Computed values

We ran vdW-DF-C09 on Cu_Ca (site 2 of 2) in Ca2ScAgTe4 (calcium scandium silver telluride) [#10] (1 out of 8) (remark: doubtful: it includes the strain energy of another functional's geometry) and found that its substitution energy is 4.1 eV.

When neutral La_Al in Ca2LaAlN (calcium lanthanum aluminum nitride) [#123] (calculated in a cell of 30 atoms) is calculated with PBEsol, the density of states within about 0.4 eV of the Fermi level is 0.680 states/eV per atom.

When the (110) facet of Ni2AgAl3 intermetallic [#123] (8.1-Å-thick slab) is calculated with r2SCAN+rVV10, the calculated band gap is 0.0 eV.

When RhCoP (rhodium cobalt phosphide) [#129] is calculated with LDA, the density of states within about 0.2 eV of the Fermi level is 0.795 states/eV per atom.

When Mg3HfTiMnN6 [#5] is calculated with SevenNet-l3i5 (machine-learned potential), the bulk modulus is 183 GPa.

We ran HSE06 on a film, in (110) orientation, of Ti5Ru3 intermetallic (thickness ~9 Å, Ni replacing the outermost Ru atoms) and found that its density of states within about 0.2 eV of the Fermi level is 0.530 states/eV per atom.

When the (001) facet of PtSbAs [#198] (9.3-Å-thick slab) is calculated with rMS-RPBEl, the work function is 4.8 eV.

When the (11-20) facet of ScPo (scandium polonide) [#194] (6.0-Å-thick slab) is calculated with r²SCAN, the surface energy is 0.4 J/m².

We ran TASK on a sheet of SnTeS4 [Pmn21] (4 layers) and found that its calculated band gap is 1.3 eV.

We ran HSE06 on a substitutional vanadium impurity at the Sb site in Cu3SbSe4 [#121] (1 out of 4) and found that its density of states within about 0.4 eV of the Fermi level is 0.061 states/eV per atom.

We ran CHGNet 0.3.0 (machine-learned potential) on the (110) facet of Hf2MnRh intermetallic [#225] (11.2-Å-thick slab) and found that its surface energy is 1.2 J/m².

We ran BLYP on the (11-20) facet of MgBe2P2 (magnesium beryllium phosphide) [#164] (9.1-Å-thick slab) and found that its ionization potential is 4.6 eV.